Calculated properties

rhombohedral copper chromium disulfide(11-20) [R3m] (3.5 Å film) was studied in PBEsol, where its E_surf equals 0.56 J m-2.

Within PBE+D3(BJ), a nanosheet of monoclinic Bi4SSe3Te2 [C2/m] (2 layers) is found to have an IP of 5.24 eV.

A neutral Ga monovacancy (V(Ga)) in rhombohedral GaBP2 [R3m] (28-atom cell, from the pure elements) was studied in SevenNet-l3i5+D3(BJ) (machine-learned potential), where its formation enthalpy equals 0.06 eV.

Within r²SCAN, Cs substituting for K (Cs(K)) in tetragonal Cu4KSe3 [P4/mmm] (1 in 4) is found to have a lattice parameter a of 3.997 Å, a length of lattice vector c of 9.977 Å, an avg. dopant–NN distance (8 neighbors) of 3.537 Å and an atomic volume change ΔΩ/Ω0 of 2.465 %.

Co2PdNi4 [C2/m] was studied in PBEsol, where its magnetization M equals 0.92 Bohr magnetons per atom.

Within PBEsol+D3, triclinic La3SiI5(001) [P-1] (9.1 Å film) is found to have an IP of 4.05 eV.

Within HSE06, trigonal Cd2SSe(11-20) [P3m1] (8.6 Å film) is found to have an IP of 6.58 eV.

Within r²SCAN, rhombohedral Co9MoTa2(0001) [R-3m] (12.3 Å film) is found to have a density of states within about 0.2 eV of the Fermi energy of 1.061 states/eV per atom.